DFT results

With PET-OMat-S (machine-learned potential), we obtain for Cu substituting for Ni (site 1 of 2) in Hf2TiPd2Ni2Sb4 [P1] (1 in 6) an energy of substitution of 0.7 eV.
With PBEsol, we obtain for Rb substituting for Cs in Cs2CaF4 [I4/mmm] (1 in 10) an energy of substitution of 0.1 eV.
Calculations on As substituting for Sn in Ag2La4HgSn [Pmmm] (1 in 4) with HSE06 yield an energy of substitution of -0.9 eV.
With r2SCAN, we obtain for Sr substituting for La in LaAl3O6 [C2/c] (1 in 4) an energy of substitution of 4.1 eV.
Calculations on Pb_Mg in MgRh₂Pt [No. 123] (1 in 8) with MACE-MPA-0 (machine-learned potential) yield an energy of substitution of 1.5 eV.
Calculations on Au_Sn in RbSn₂Cl₅ [No. 69] (1 in 8) with PBEsol (remark: doubtful) yield an energy of substitution of 2.6 eV.
Calculations on C_N in Ti₄SnSiN₂ [No. 187] (1 in 8) with r2SCAN+SOC yield an energy of substitution of 1.3 eV.
Calculations on Mo_Ir in A15 Ti₃Ir (1 in 8) with r2SCAN+SOC yield an energy of substitution of 2.9 eV.
With PET-OMAD-S (machine-learned potential), we obtain for Ta_Hf (site 1 of 3) in Hf₅N₄ [No. 166] (1 in 20) an energy of substitution of 1.6 eV.
Calculations on P substituting for S (site 2 of 3) in MoVS3Se [Pmm2] (1 in 12) with r2SCAN (remark: doubtful: it includes the strain energy of another functional's geometry) yield an energy of substitution of 1.7 eV.
Calculations on K substituting for Sr in SrHfO3 [Pnma] (1 in 8) with MACE-MPA-0 (machine-learned potential) yield an energy of substitution of 3.3 eV.
With PET-OMat-S (machine-learned potential), we obtain for Co_Pt in Sr₂PtH₄ [No. 139] (1 in 5) an energy of substitution of 2.5 eV.
With r2SCAN+D3(BJ)+SOC, we obtain for Zr_Mo in α-MoB₂ [No. 191] (1 in 18) an energy of substitution of -2.2 eV.
Calculations on Bi substituting for Ni in PdNiGe [P4/nmm] (1 in 8) with HSE06 yield an energy of substitution of 5.0 eV.
With rMS-RPBEl, we obtain for Zr substituting for Sn in fluorite-type PtSn2 [Fm-3m] (1 in 16) (remark: doubtful: it includes the strain energy of another functional's geometry) an energy of substitution of -1.3 eV.
Calculations on Sc_Ca in Ca₂Zn₇Al [No. 115] (1 in 8) with r2SCAN yield an energy of substitution of 0.1 eV.